compound; symmetry; functional; volumetric mass density [g cm⁻³]; energy above the convex hull of competing phases [meV/atom]; atomisation energy per atom [eV per atom]
GdInO3; P63cm; r²SCAN; 7.38; -5; 5.78